Within DFT-r2SCAN, LaRhPt$_2$Ga$_4$ [No. 166] is found to have a width of hyperbolic range of 0.00 eV and a mean interband ε2 from 800 to 2500 nm of 34.
MgZn2-type TbRe$_2$ was studied in DFT-r2SCAN, where its states at the Fermi level per eV per atom of its element (Tb 5d) equals 0.36 and its states at the Fermi level per eV per atom of its element (Re 5d) equals 0.79.
In the lab, Mg2SiO4 (forsterite, Pnma) shows a band gap of 7.8 eV. Mg$_2$SiO$_4$ [No. 122] was studied in r2SCAN+SOC, where its r2SCAN gap with the coupling equals 5.35 eV.
Within GW (G0W0 from r2SCAN), BiIrS [No. 198] is found to have a calculated least direct gap of 1.57 eV, a quasiparticle weight at valence top of 0.77, a quasiparticle weight at conduction bottom of 0.77, a calculated band gap with spin-orbit coupling of 1.08 eV and a calculated least direct gap with spin-orbit coupling of 1.38 eV.
Within r2SCAN+rVV10, C18H22I2N2O7 [C2] is found to have an electrons per atom (filled shells, C 2p) of 2.6, a band centre from the valence band top (filled shells, C 2p) of -5.13 eV, an electrons per atom (filled shells, H 1s) of 0.6, a band centre from the valence band top (filled shells, H 1s) of -6.55 eV, an electrons per atom (filled shells, O 2p) of 4.7 and a band centre from the valence band top (filled shells, O 2p) of -4.15 eV.
C20H26N4O6 [P-1] was studied in r2SCAN+rVV10, where its mean Bader charge (C) equals 0.43 e, its mean Bader charge (H) equals 0.16 e, its mean Bader charge (O) equals -1.25 e and its mean Bader charge (N) equals -1.34 e.
Within DFT-r2SCAN, Li$_4$Gd$_3$Pb$_4$ [No. 71] is found to have a plasma frequency of 2.47 eV, a rms Fermi velocity of 5.01 ×10⁵ m/s, a resistivity times mean free path of 42.1 ×10⁻¹⁶ Ω m², a lowest plasma frequency of 1.84 eV, a highest plasma frequency of 3.24 eV and a resistivity times mean free path along best axis of 24.5 ×10⁻¹⁶ Ω m².
C$_{13}$H$_{15}$CdI$_2$N$_5$ [No. 2] was studied in r2SCAN+rVV10, where its calculated least direct gap equals 2.78 eV and its calculated band gap with spin-orbit coupling equals 2.60 eV.
Cs$_4$BeH$_6$ [No. 8] was studied in DFT-HSE06, where its calculated least direct gap equals 4.05 eV and its calculated band gap with spin-orbit coupling equals 3.99 eV.
NaC$_3$O$_3$N$_3$H$_3$Cl [No. 194] was studied in r2SCAN shifted to the HSE06 gap, where its refractive index at long wavelengths equals 1.64, its electronic permittivity equals 2.70, its refractive index at 589 nm equals 1.66, its birefringence at long wavelengths equals 0.285, its birefringence at 589 nm equals 0.304 and its Abbe number equals 42.
Within DFT-r2SCAN, Rh$_3$InPbS$_2$ [No. 166] is found to have an interband ε2 (0.5 eV) of 25, an interband ε2 (0.75 eV) of 39, an interband ε2 (1 eV) of 27, an interband ε2 (1.25 eV) of 29, an interband ε2 (1.5 eV) of 24 and an interband ε2 (2 eV) of 14.
Within r2SCAN+rVV10, La5IrS4 [I4/mmm] is found to have a states at Fermi level with spin-orbit coupling of 0.64 per eV per atom and a cohesive energy with spin-orbit coupling of 6.08 eV/atom.
LaSn$_3$ [No. 194] was studied in DFT-r2SCAN, where its electrons per atom (filled shells, La 5d) equals 2.2, its band centre from the Fermi level (filled shells, La 5d) equals -2.67 eV, its electrons per atom (filled shells, La 4f) equals 0.2, its band centre from the Fermi level (filled shells, La 4f) equals -1.13 eV, its electrons per atom (filled shells, Sn 5s) equals 1.5 and its band centre from the Fermi level (filled shells, Sn 5s) equals -7.00 eV.
Within DFT-r2SCAN, Sc$_2$ZrNiCu$_2$In$_3$ [No. 38] is found to have a permittivity at 633 nm (ε1) of -0.36 and a permittivity at 633 nm (ε2) of 25.
Within DFT-r2SCAN, HfZrAs$_2$Te$_2$ [No. 44] is found to have a sunlight absorbed by an opaque piece of 56 %, a daylight through a 10 nm film of 36 %, a width of hyperbolic range of 0.00 eV and a mean interband ε2 from 800 to 2500 nm of 20.
Within DFT-r2SCAN, Sc$_4$Pt$_3$Ge [No. 166] is found to have a states at Fermi level with spin-orbit coupling of 0.55 per eV per atom.